Computed values

Crystal & Symmetry & Case & Functional & Surface formation energy [J/m²] \\
\hline
trigonal Nb$_2$Ta$_2$CN$_3$ (11$\bar{2}$0) surface & P3m1 & 6.0 Å film & PBE & 2.80 \\